Computed values

Formula; Space group; Functional; Average distance between each Al atom and its closest neighbour [Å]
Al2 In2 S2 Se1 Te1; Pm; PBEsol; 2.275